hexagonal Ge1 Li1 Pb1 [#194] | MACE-MPA-0 (machine-learned potential) | volume: 23.1 Å3/atom
wurtzite CdTe, hexagonal wurtzite as starting point | DFT-r2SCAN | elastic constant C$_{33}$: 70.57 GPa | elastic constant C$_{44}$: 11.40 GPa | Poisson's ratio (Voigt–Reuss–Hill average): 0.349 | speed of sound (longitudinal, polycrystalline): 3.220 km s⁻¹ | polycrystalline transverse sound velocity: 1.550 km s⁻¹ | Debye temperature from elastic constants: 158.2 K; vs experiment: CdTe (F-43m): Debye temperature = 158 K; CdTe (zincblende, F-43m): Poisson's ratio = 0.41, longitudinal speed of sound = 3.35 km/s, transverse speed of sound = 1.7 km/s (300 K)
tetragonal Co3 Ni1 Si8 [#139], +1.5% axial strain in the [110] direction | DFT-PBE | average Poisson strain: -0.452 %
orthorhombic Ag1 Mo1 [#65] | TPSS (remark: doubtful: it relaxed to a cell whose proportions differ from the given one's by over 8%) | DOS within ~0.2 eV of E$_F$: 0.708 states/eV per atom | mean Fermi speed: 5.668 10⁵ m/s
triclinic Bi1 Li1 O12 V4 [#2], under 10 GPa pressure | LDA+U | volume: 10.3 Å3/atom
rhombohedral ordered Mg$_{0.5}$Cd$_{0.5}$Se [#160] | PET-MAD-S 1.6 (machine-learned potential) | wavenumber of the lowest-lying optical phonon at the Brillouin zone centre (negative if imaginary): 46.95 cm^-1
rhombohedral Bi2 Fe1 O6 Sc1 [#146], (0001)-plane biaxial strain: +1% | PBE+U | net magnetic moment μ: 0.50 μ_B/atom
zincblende MgSe | DFT-PBE | volume: 26.9 Å3/atom
monoclinic Cs2 Se3 Si1 [#12] | PBE+D3(BJ) | m$_h$* (harmonic average over directions): 1.461 m_e
KFeSe2O8 [P321] | DFT-r2SCAN | maximum spin magnetic moment on a single atom: 4.170 Bohr magnetons
Ba2GeVS6 [P-3m1] | DFT-r2SCAN | net magnetic moment μ: 0.10 μ_B/atom
orthorhombic Ag3 Cu3 Sn2 [#25], (100)-plane biaxial strain: +0.75% | DFT-PBEsol (remark: doubtful) | ΔE vs. the undeformed cell: 1.067 meV/atom